Simulation summary

We ran HSE06 (relaxed in HSE06) on F on O's site in amorphous InGaZnO4 of low density (5.24 g/cm³) (at an O site originally bonded to Zn at 2.02 Å, Zn at 2.04 Å, In at 2.22 Å, In at 2.23 Å) (remark: a learned potential made the glass; not checked against measurements; one site in one model) and found that its Fermi level, counted upwards from the conduction band minimum, at which the ion takes two electrons and parts into a neutral O vacancy and a distant ion (charge +1) is 0.61 eV.